Computed values

According to r²SCAN, neutral In on the Pd site in trigonal PdNiCuIn$_2$ in P3m1, no. 156 (cell size N$_{atoms}$ = 30) has an electronic density of states near the Fermi level (within about 0.4 eV) of 0.453 states/eV per atom.
According to r²SCAN, monoclinic HfZrCoSi$_2$ in C2/m, no. 12 has an electronic density of states near the Fermi level (within about 0.4 eV) of 0.573 states/eV per atom.
According to AM05, C substituting for N (next to 1 Mo and 5 Nb) in Nb3MoN4 in Amm2 (8.33% C) has an electronic density of states near the Fermi level (within about 0.4 eV) of 0.213 states/eV per atom.
According to HSE12, tetragonal Hf$_3$P in I$\bar{4}$, no. 82 has an electronic density of states near the Fermi level (within about 0.4 eV) of 0.369 states/eV per atom.
At the r²SCAN level, Rh substituting for Ir in A15 Ti3Ir in Pm-3n (1 in 8) shows an electronic density of states near the Fermi level (within about 0.4 eV) of 1.252 states/eV per atom.
According to r²SCAN, monoclinic Pd$_7$Ni$_5$ in C2/m, no. 12 has an electronic density of states near the Fermi level (within about 0.4 eV) of 0.872 states/eV per atom, a spin polarization near E$_F$ of -64.13 % and a maximum spin magnetic moment on a single atom of 1.075 μ_B.
According to HSE, a neutral Cu vacancy in tetragonal CuInSn$_2$ in P4/mmm, no. 123 (cell size N$_{atoms}$ = 32) has an electronic density of states near the Fermi level (within about 0.4 eV) of 0.350 states/eV per atom.
According to r²SCAN, Au on the Ni site (site 7 of 7) in monoclinic IrNi$_7$GeSi$_7$ in Pm, no. 6 (on 1 of 14 sublattice sites) has an electronic density of states near the Fermi level (within about 0.4 eV) of 0.268 states/eV per atom.
At the r2SCAN+SOC level, tetragonal ordered Ta$_{0.75}$Nb$_{0.25}$Mo in P4/mmm, no. 123 shows an electronic density of states near the Fermi level (within about 0.4 eV) of 0.699 states/eV per atom.
At the AM05 level, the Pt(Ni) defect in Ru3IrNiAl5 in P4mm (1-in-4 replacement) shows an electronic density of states near the Fermi level (within about 0.4 eV) of 0.499 states/eV per atom.
At the GGA-PBEsol level, Ag on the Ir site in orthorhombic TiIr$_2$Al$_8$ in Immm, no. 71 (on 1 of 6 sublattice sites) shows an electronic density of states near the Fermi level (within about 0.4 eV) of 0.267 states/eV per atom.
According to HSE12s, a neutral C vacancy (next to 5 Nb and 1 Ta) in triclinic TiNb$_4$TaC$_6$ in P1, no. 1 (cell size N$_{atoms}$ = 36) has an electronic density of states near the Fermi level (within about 0.4 eV) of 0.278 states/eV per atom.
At the r2SCAN+D3(BJ) level, Mg on the Cu site in L12 AuCu$_3$ in Pm$\bar{3}$m, no. 221 (x_Mg = 16.7%) shows an electronic density of states near the Fermi level (within about 0.4 eV) of 0.288 states/eV per atom.
At the r2SCAN+rVV10 level, Si on the As site in trigonal BaSbAs in P3m1, no. 156 (on 1 of 9 sublattice sites) shows an electronic density of states near the Fermi level (within about 0.4 eV) of 0.340 states/eV per atom.
At the r2SCAN+SOC level, tetragonal Ca$_2$MgPd$_4$Sb$_3$ in P$\bar{4}$m2, no. 115 shows an electronic density of states near the Fermi level (within about 0.4 eV) of 0.445 states/eV per atom.
At the GGA-PBEsol level, Ta on the Mo site in tetragonal Mo$_2$Si in I4/mcm, no. 140 (on 1 of 16 sublattice sites) shows an electronic density of states near the Fermi level (within about 0.4 eV) of 0.727 states/eV per atom.
According to PBEsol+SOC, monoclinic Fe$_5$Co in P2/m, no. 10 has an electronic density of states near the Fermi level (within about 0.4 eV) of 0.794 states/eV per atom, a maximum spin magnetic moment on a single atom of 2.585 μ_B and a largest magnitude of the atomic orbital moment μ$_L$ of 0.076 μ_B.
According to v2-sregTM, neutral Si on the Fe site in rhombohedral FeCo$_3$Si$_4$ in R3, no. 146 (cell size N$_{atoms}$ = 32) has an electronic density of states near the Fermi level (within about 0.4 eV) of 0.375 states/eV per atom, a net magnetic moment of the simulation cell (spin only) of 0.012 μ_B and a maximum spin magnetic moment on a single atom of 0.004 μ_B.
At the HISS level, Hf substituting for Ca in CaZnIn5 in P4/mmm (1 in 4) shows an electronic density of states near the Fermi level (within about 0.4 eV) of 0.319 states/eV per atom.
According to LDA, As on the Se site (site 6 of 6) in trigonal HfTiSSe$_3$ in P3m1, no. 156 (on 1 of 18 sublattice sites) has an electronic density of states near the Fermi level (within about 0.4 eV) of 0.386 states/eV per atom.
According to rev-vdW-DF2, neutral Ga on the In site in hexagonal Nb$_4$InGaB$_2$ in P$\bar{6}$m2, no. 187 (cell size N$_{atoms}$ = 32) has an electronic density of states near the Fermi level (within about 0.4 eV) of 0.336 states/eV per atom.
According to LDA, hexagonal Ba$_5$Ga$_2$Al$_3$Sn in P$\bar{6}$m2, no. 187 (remark: doubtful) has an electronic density of states near the Fermi level (within about 0.4 eV) of 0.427 states/eV per atom.
At the GFN1-xTB (tight binding) level, Y on the Nb site in trigonal NbS in P3m1, no. 156 (on 1 of 18 sublattice sites) shows an electronic density of states near the Fermi level (within about 0.4 eV) of 1.648 states/eV per atom.
According to r²SCAN, Ca on the Hf site (15-fold site) in hexagonal Hf$_5$Si$_3$ in P6$_3$/mcm, no. 193 (on 1 of 20 sublattice sites) has an electronic density of states near the Fermi level (within about 0.4 eV) of 0.443 states/eV per atom.
According to HISS, 1T-TaS$_2$ (remark: doubtful: the cell's symmetry or starting geometry may have kept it from a lower structure) has an electronic density of states near the Fermi level (within about 0.4 eV) of 0.382 states/eV per atom.
According to MS-B86bl, neutral Al on the Ru site in tetragonal RuCuAl$_3$ in I4mm, no. 107 (cell size N$_{atoms}$ = 25) has an electronic density of states near the Fermi level (within about 0.4 eV) of 0.266 states/eV per atom.
According to HSE, orthorhombic ZrPd$_2$Si$_2$ in Cmc2$_1$, no. 36 has an electronic density of states near the Fermi level (within about 0.4 eV) of 0.308 states/eV per atom.
According to HSE, trigonal Ba$_3$Sr$_3$AgZn$_2$ in P31m, no. 157 has an electronic density of states near the Fermi level (within about 0.4 eV) of 1.046 states/eV per atom.
At the GGA-PBEsol level, a neutral Fe vacancy in Fe2Pd in Fd-3m (24-atom cell) shows an electronic density of states near the Fermi level (within about 0.4 eV) of 0.864 states/eV per atom, a spin polarization near E$_F$ of -15.63 %, a net magnetic moment of the simulation cell (spin only) of 39.26 μ_B and a maximum spin magnetic moment on a single atom of 2.537 μ_B.
According to optPBE-vdW, a neutral Ir-on-Al antisite in Ir7Al in Fm-3m (32-atom cell) has an electronic density of states near the Fermi level (within about 0.4 eV) of 0.879 states/eV per atom.
At the GGA-PBEsol level, neutral Ti on the Co site in tetragonal TiCo$_2$Al$_3$ in P4/mmm, no. 123 (cell size N$_{atoms}$ = 24) shows an electronic density of states near the Fermi level (within about 0.4 eV) of 0.703 states/eV per atom.
At the r²SCAN level, monoclinic Sr$_2$Cu$_7$AgAs$_4$ in Cc, no. 9 (widely separated impurity pair) shows an electronic density of states near the Fermi level (within about 0.4 eV) of 0.218 states/eV per atom and a defect pairing energy (negative when pairing is favourable) of 0.036 eV.